DFT results

Q: What does LAK + Boltzmann transport with a constant mean free path give for CaCu5-type LaCu<sub>5</sub> (after r2SCAN structural relaxation) (remark: the same calculation in r2SCAN missed its lab check; so anisotropic that a polycrystal's value can lie far from the mean)?
A: The n<sub>H</sub>(295 K) from the magnitude of the mean Hall coefficient is 2.10 ×10²² cm⁻³ and the μ<sub>H</sub>/λ at 295 K (mean free path λ in nm) is 2.91 cm² V⁻¹ s⁻¹.

Q: What does LAK + Boltzmann transport with a constant mean free path give for hexagonal La<sub>3</sub>HfSb<sub>5</sub> in P6<sub>3</sub>/mcm (after r2SCAN structural relaxation) (remark: the same calculation in r2SCAN missed its lab check; without dispersion, so weakly bound layers or chains may lie too far apart; may not be converged; so anisotropic that a polycrystal's value can lie far from the mean)?
A: The n<sub>H</sub>(295 K) from the magnitude of the mean Hall coefficient is 0.736 ×10²² cm⁻³ and the μ<sub>H</sub>/λ at 295 K (mean free path λ in nm) is 2.15 cm² V⁻¹ s⁻¹.

Task: estimate the LAK + Boltzmann transport with a constant mean free path result for trigonal LaAlSi<sub>2</sub> in P-3m1 (after r2SCAN structural relaxation) (remark: the same calculation in r2SCAN missed its lab check; so anisotropic that a polycrystal's value can lie far from the mean).
Answer: n<sub>H</sub>(295 K) from the magnitude of the mean Hall coefficient 0.458 ×10²² cm⁻³ and μ<sub>H</sub>/λ at 295 K (mean free path λ in nm) 5.46 cm² V⁻¹ s⁻¹

Q: What does PBEsol + Boltzmann transport with a constant mean free path give for hexagonal YZnAl in P6<sub>3</sub>/mmc (after r2SCAN structural relaxation) (remark: the same calculation in r2SCAN missed its lab check)?
A: The n<sub>H</sub>(295 K) from the magnitude of the mean Hall coefficient is 2.83 ×10²² cm⁻³ and the μ<sub>H</sub>/λ at 295 K (mean free path λ in nm) is 1.52 cm² V⁻¹ s⁻¹.

Task: estimate the r2SCAN+SOC + Boltzmann transport with a constant mean free path result for orthorhombic Lu<sub>2</sub>ReC<sub>2</sub> in Pnma (relaxed using the r2SCAN functional, b the shortest axis and c the longest) (remark: the same calculation in r2SCAN missed its lab check).
Answer: n<sub>H</sub>(295 K) from the magnitude of the mean Hall coefficient 1.63 ×10²² cm⁻³ and μ<sub>H</sub>/λ at 295 K (mean free path λ in nm) 1.44 cm² V⁻¹ s⁻¹

Q: What does r2SCAN + Boltzmann transport with a constant mean free path give for CaPdCd in Pnma (r2SCAN structure, axes b < a < c) (remark: this method missed its lab check)?
A: The n<sub>H</sub>(295 K) from the magnitude of the mean Hall coefficient is 3.78 ×10²² cm⁻³ and the μ<sub>H</sub>/λ at 295 K (mean free path λ in nm) is 1.06 cm² V⁻¹ s⁻¹.

Task: estimate the r2SCAN+SOC + Boltzmann transport with a constant mean free path result for orthorhombic Lu<sub>5</sub>Au<sub>2</sub>Te<sub>2</sub> in Cmce (r²SCAN geometry, b < c < a setting) (remark: the same calculation in r2SCAN missed its lab check; without dispersion, so weakly bound layers or chains may lie too far apart; so anisotropic that a polycrystal's value can lie far from the mean).
Answer: n<sub>H</sub>(295 K) from the magnitude of the mean Hall coefficient 1.25 ×10²² cm⁻³ and μ<sub>H</sub>/λ at 295 K (mean free path λ in nm) 1.04 cm² V⁻¹ s⁻¹

Q: What does r2SCAN+SOC + Boltzmann transport with a constant mean free path give for hcp Pb in P63/mmc (r2SCAN structure) (remark: the same calculation in r2SCAN missed its lab check)?
A: The n<sub>H</sub>(295 K) from the magnitude of the mean Hall coefficient is 12.5 ×10²² cm⁻³ and the μ<sub>H</sub>/λ at 295 K (mean free path λ in nm) is 0.541 cm² V⁻¹ s⁻¹.